* amorphous InGaZnO4 (cooled at 3 K/ps), O atom (bonded to 1 In, 1 Ga and 1 Zn; 2.66 Å from the defect) at an O vacancy holding one H (charge -1; as H on metal; the missing O was bonded to 2 Ga and 1 Zn; nearest metals Zn at 1.4 Å, Ga at 1.4 Å, Ga at 2.0 Å, Zn at 3.4 Å and Zn at 3.7 Å): LAK on r2SCAN geometries (remark: such values missed their lab check; a learned potential made the glass; it may ionize in a larger cell; metals trap two of the electrons, and in HSE06 such forms are almost never as stable as charge +1) C_Q (e²qQ/h) of ¹⁷O 5.07 MHz